First-principles data

When LaAc(AsO4)2 in I-4m2, #119 is calculated with hybrid DFT (HSE06), the calculated band gap is 5.9 eV.

When RuIrGaSi in F-43m, #216 is calculated with hybrid DFT (HSE06), the calculated band gap is 0.0 eV.

We ran r2SCAN+rVV10 on CaSnSb in P4/nmm and found that its calculated band gap is 0.0 eV.

We ran hybrid DFT (HSE06) on Li3OsO4 in P2/c and found that its calculated band gap is 2.7 eV.